Within r2SCAN-L, trigonal NbWTiO₉ (niobium tungsten titanium oxide) (P3m1) (at the lattice parameters of NbWIrO₉) is found to have an electronic DOS in a window of about ±0.4 eV centered on the Fermi energy of 0.548 states/eV per atom, a spin polarisation in the vicinity of the Fermi level of -10.06 % and a largest on-site spin moment of 0.421 μB.